Crystal	Space group	Theory	Result
BiWSbO6	C2	r2SCAN meta-GGA	electron effective mass along the b axis 0.73 m_e; electron effective mass along c 1.8 m_e
trigonal Nb<sub>3</sub>TeBr<sub>4</sub>Cl<sub>3</sub>	P3m1, trigonal	r2SCAN+rVV10	m<sub>e</sub>* (∥ ab) 6.4 m_e; electron effective mass along c 1.4 m_e
triclinic GdPSeS<sub>3</sub>	P-1, triclinic	r2SCAN+rVV10	effective mass of electrons at an angle of 13° to the crystallographic b axis 0.68 m_e; effective mass of electrons at an angle of 22° to the normal of the (100) plane 1.2 m_e; effective electron mass at 19° to the c direction 5.5 m_e
monoclinic SnMnS<sub>4</sub>	P2/m, monoclinic	r2SCAN+rVV10	m<sub>e</sub>* (13° from [100]) 0.42 m_e; electron effective mass along the b axis 0.79 m_e; conduction-band effective mass at 13° from the normal to the (001) plane 1.7 m_e
triclinic ThV<sub>2</sub>O<sub>7</sub>·2H<sub>2</sub>O	P-1, triclinic	r2SCAN meta-GGA	conduction-band effective mass at 10° from the normal to the (001) plane 3.8 m_e; electron effective mass at 21° from [110] 7.9 m_e; effective mass of electrons at an angle of 22° to the normal of the (100) plane 19 m_e
trigonal RuRb<sub>3</sub>O<sub>5</sub>	P3<sub>1</sub>21, trigonal	r2SCAN meta-GGA	m<sub>e</sub>* (∥ ab) 9.3 m_e
orthorhombic MnEuOSe	Cmc2<sub>1</sub>, orthorhombic	r2SCAN meta-GGA	electron effective mass along c 0.73 m_e; electron effective mass along the a axis 1.4 m_e; electron effective mass along the b axis 2.0 m_e
orthorhombic C<sub>5</sub>H<sub>6</sub>O<sub>3</sub>	P2<sub>1</sub>2<sub>1</sub>2<sub>1</sub>, orthorhombic	r2SCAN+rVV10	electron effective mass along the b axis 5.9 m_e; electron effective mass along the a axis 8.7 m_e; electron effective mass along c 14 m_e
orthorhombic ReTmNa<sub>2</sub>N<sub>4</sub>	Pmn2<sub>1</sub>, orthorhombic	r2SCAN meta-GGA	electron effective mass along the a axis 1.8 m_e; electron effective mass along the b axis 3.2 m_e; electron effective mass along c 3.3 m_e
monoclinic AgNaKCl<sub>3</sub>	P2<sub>1</sub>/m, monoclinic	r2SCAN+rVV10	electron effective mass along the b axis 0.49 m_e; m<sub>e</sub>* (14° from [100]) 0.71 m_e; conduction-band effective mass at 14° from the normal to the (001) plane 0.81 m_e
rhombohedral AgAsP<sub>2</sub>Se<sub>6</sub>	R-3, rhombohedral	r2SCAN+rVV10	m<sub>e</sub>* (∥ ab) 0.78 m_e; electron effective mass along c 4.7 m_e
rhombohedral K<sub>3</sub>CrO<sub>6</sub>H<sub>6</sub>	R-3c, rhombohedral	r2SCAN+U	m<sub>e</sub>* (∥ ab) 0.62 m_e; electron effective mass along c 0.53 m_e
trigonal Cr<sub>2</sub>AgRb<sub>3</sub>O<sub>8</sub>	P-3m1, trigonal	r2SCAN meta-GGA	m<sub>e</sub>* (∥ ab) 7.8 m_e; electron effective mass along c 17 m_e
C8H3B2Br4MnO3	P-1	r2SCAN+rVV10	electron effective mass at 13° from [10−1] 6.9 m_e; electron effective mass at 20° from [1−11] 10 m_e; conduction-band effective mass 15° off the ac-plane normal 22 m_e
orthorhombic VLaO<sub>3</sub>	Imma, orthorhombic	r2SCAN+U	electron effective mass along c 1.9 m_e; electron effective mass along the a axis 2.7 m_e
Y2NpPuO8	Pmmm	r2SCAN meta-GGA	electron effective mass along the a axis 2.5 m_e; electron effective mass along the b axis 3.9 m_e; electron effective mass along c 4.7 m_e
CH3NdO7S	P43	r2SCAN+rVV10	m<sub>e</sub>* (∥ ab) 33 m_e; electron effective mass along c 2.5 m_e
MnOCl	P21/m	r2SCAN+U+rVV10	electron effective mass along the b axis 0.32 m_e; m<sub>e</sub>* (3° from [100]) 4.9 m_e; conduction-band effective mass at 3° from the normal to the (001) plane 17 m_e
orthorhombic C<sub>2</sub>H<sub>7</sub>N<sub>7</sub>O<sub>3</sub>	Fdd2, orthorhombic	r2SCAN+rVV10	electron effective mass along the a axis 3.2 m_e; electron effective mass along the b axis 7.1 m_e; electron effective mass along c 13 m_e
Cs2ZnBr4	Pnma	r2SCAN+rVV10	electron effective mass along the b axis 0.37 m_e; electron effective mass along the a axis 0.39 m_e; electron effective mass along c 0.40 m_e
monoclinic PuNiCs<sub>2</sub>O<sub>6</sub>	C2/m, monoclinic	r2SCAN+U	effective electron mass at 13° to the c direction 6.8 m_e; effective mass of electrons at an angle of 13° to the normal of the (100) plane 36 m_e
tetragonal ULi<sub>2</sub>NaS<sub>4</sub>	I-4m2, tetragonal	r2SCAN meta-GGA	m<sub>e</sub>* (∥ ab) 4.3 m_e; electron effective mass along c 37 m_e
monoclinic Al<sub>2</sub>Mg<sub>2</sub>SrN<sub>4</sub>	Cm, monoclinic	r2SCAN meta-GGA	effective mass of electrons at an angle of 10° to the normal of the (100) plane 0.31 m_e; electron effective mass along the b axis 0.32 m_e; effective electron mass at 10° to the c direction 0.33 m_e
monoclinic C<sub>14</sub>H<sub>10</sub>N<sub>2</sub>	P2<sub>1</sub>/c, monoclinic	r2SCAN+rVV10	electron effective mass along the b axis 1.7 m_e; electron effective mass along c 5.5 m_e
trigonal Pu<sub>2</sub>ZnBa<sub>3</sub>O<sub>9</sub>	P-3m1, trigonal	r2SCAN meta-GGA	m<sub>e</sub>* (∥ ab) 20 m_e
triclinic BaSiB<sub>2</sub>Se<sub>6</sub>	P1, triclinic	r2SCAN meta-GGA	conduction-band effective mass at 18° from the normal to the (001) plane 0.32 m_e; electron effective mass at 14° from [1−10] 0.86 m_e; electron effective mass at 12° from [110] 1.6 m_e
monoclinic CdCu<sub>2</sub>SiSeS<sub>3</sub>	Cm, monoclinic	r2SCAN meta-GGA	m<sub>e</sub>* (16° from [100]) 0.20 m_e; electron effective mass along the b axis 0.20 m_e; conduction-band effective mass at 16° from the normal to the (001) plane 0.22 m_e
monoclinic AgNa<sub>4</sub>TeO<sub>6</sub>	C2/c, monoclinic	r2SCAN meta-GGA	conduction-band effective mass at 11° from the normal to the (001) plane 3.4 m_e; m<sub>e</sub>* (11° from [100]) 11 m_e; electron effective mass along the b axis 43 m_e
rhombohedral Al<sub>2</sub>P<sub>2</sub>Se<sub>6</sub>	R3, rhombohedral	r2SCAN+rVV10	m<sub>e</sub>* (∥ ab) 0.29 m_e; electron effective mass along c 0.81 m_e
monoclinic CaEuCN<sub>2</sub>Cl<sub>2</sub>	Cm, monoclinic	r2SCAN meta-GGA	electron effective mass along the b axis 1.5 m_e; conduction-band effective mass at 21° from the normal to the (001) plane 1.6 m_e; electron effective mass at 12° from [10−1] 1.9 m_e
trigonal Cs<sub>2</sub>O	P-3m1, trigonal	r2SCAN+rVV10	m<sub>e</sub>* (∥ ab) 0.38 m_e; electron effective mass along c 0.43 m_e
Cs2NaLuBi2	Ibam	r2SCAN+rVV10	electron effective mass along c 0.18 m_e; electron effective mass along the b axis 0.27 m_e; electron effective mass along the a axis 0.29 m_e